| Compound | Space group | Theory | Remark | Shortest distance from Fe to its first shell of neighbours [Å] | Longest distance from Fe to its first shell of neighbours [Å] |
|---|---|---|---|---|---|
| FeSbSe | P21/c, #14 | DFT (r2SCAN) | - | 2.320 | 2.810 |
| strontium iron niobium oxide Sr2FeNbO6 | C2/m, #12 | hybrid DFT (HSE06) | not the ground state | 2.015 | 2.016 |
| Fe6CoNi5 | P2/m | DFT-PBEsol | - | 2.465 | 2.497 |